{"compound": "In4Ga2Te3Se3", "space_group": "P3m1, trigonal", "system": "+2.4% isotropic strain within the (0001) plane", "method": "HSE06+D3", "strain along the (0001) plane normal [%]": -1.831}
{"compound": "V3Fe", "space_group": "Pm-3n, cubic", "method": "r²SCAN", "lattice parameter a [angstrom]": 4.615, "crystal density [g/cm³]": 7.051, "mean distance to the closest neighbouring atom [angstrom]": 2.376}
{"compound": "ZnAl2C", "space_group": "R-3m, rhombohedral", "method": "LDA", "density of states within about 0.2 eV of the Fermi energy [states/eV per atom]": 0.253, "mean Fermi velocity ⟨vF⟩ [10⁵ m/s]": 5.765}
{"compound": "GeCSi6", "space_group": "Cmm2", "method": "OFR2", "density of states within about 0.2 eV of the Fermi energy [states/eV per atom]": 0.043}
{"compound": "Lu2NiAl4Si2", "space_group": "I4/mmm, tetragonal", "method": "MACE-MPA-0 (machine-learned potential)", "C44 [GPa]": 61.41, "polycrystalline Poisson's ratio ν (Hill average)": 0.248, "polycrystalline longitudinal elastic wave velocity vl [km s⁻¹]": 5.442, "polycrystalline transverse sound velocity [km s⁻¹]": 3.151, "ΘD (elastic) [K]": 401.5}
{"compound": "Heusler YPd2Sb", "method": "MACE-MPA-0 (machine-learned potential)", "cell volume per atom [Å³ per atom]": 19.7}
{"compound": "Pb2MgZn3S6", "space_group": "Pm, monoclinic", "method": "HSE06", "theoretical direct band gap [eV]": 2.466}
{"compound": "Ga2CS", "space_group": "I-42d, tetragonal", "method": "MS2", "electron effective mass m* [m₀]": 0.35}
{"compound": "Y3GaO", "space_group": "Pm-3m, cubic", "method": "r²SCAN", "density of states within about 0.2 eV of the Fermi energy [states/eV per atom]": 0.553, "Hill-averaged shear modulus GH [GPa]": 51.95, "polycrystalline Young's modulus (Hill) [GPa]": 130.9, "C11 [GPa]": 168.5, "C12 [GPa]": 51.92, "C44 [GPa]": 48.10}
{"compound": "Y2Mn3CoSi4", "space_group": "P-4m2", "method": "r²SCAN", "formation energy from the elements [eV/atom]": -0.67}
{"compound": "CuAuInAlTe4", "space_group": "I-4, tetragonal", "system": "+1.6% biaxial (110) strain at constant perpendicular cell length", "method": "r²SCAN", "theoretical band gap Eg [eV]": 0.16}
{"compound": "Sc4P3Bi", "space_group": "Pm-3m, cubic", "method": "MACE-MPA-0 (machine-learned potential)", "cell volume per atom [Å³ per atom]": 20.9}